Compound & Space group & Functional & Remark & Energy of mixing from Ga2TeSe and Ga2TeS in the P-6m2 structure [meV/atom] \\
\hline
ordered GaTe$_{0.5}$Se$_{0.375}$S$_{0.125}$ & P3m1 & PET-OMat-S+D3(BJ) (machine-learned potential) & doubtful: the cell and its end members may not have kept one structure & 1.511 \\